Sc5GaN6 (P-6m2, no. 187) was studied in LDA, where its ΔH_f equals -1.86 eV atom⁻¹.
Within HSEsol, a 2D slab of lead monoselenide is found to have a calculated band gap of 2.53 eV.
NbCo2 (Fd-3m, no. 227) was studied in PBEsol (remark: without LO-TO splitting), where its top zone-centre optical mode equals 367 cm-1.
trigonal Se (P3221) (+1.6% biaxial strain in the (0001) plane) was studied in PBE+D3(BJ), where its ΔE vs. the undeformed cell equals 0.976 meV/atom and its average in-plane normal stress (+ tensile, − compressive) equals 0.445 GPa.
Within SevenNet-l3i5 (machine-learned potential), Ag2AuCl3 (P-3m1, no. 164) is found to have a lowest zone-center optical phonon frequency (negative if imaginary) of -97.65 cm-1.
SnGeSi2O8 (P2/m, no. 10) (ε_biax = +0.75% in the (001) plane) was studied in LDA, where its electron effective mass m* equals 0.31 mₑ.
La2RuAlO6 (P4/mmm, no. 123) was studied in WC, where its DOS near E_F (about ±0.2 eV) equals 0.355 states/eV per atom.
MgNiO2 (P3m1) was studied in SevenNet-0 (machine-learned potential), where its C44 equals 69.05 GPa, its Voigt-Reuss-Hill Poisson ratio ν_VRH equals 0.298, its longitudinal sound velocity v_l (polycrystalline) equals 7.073 km/s, its transverse elastic wave velocity in the polycrystal equals 3.795 km/s and its Debye characteristic temperature from elastic data equals 595.7 K.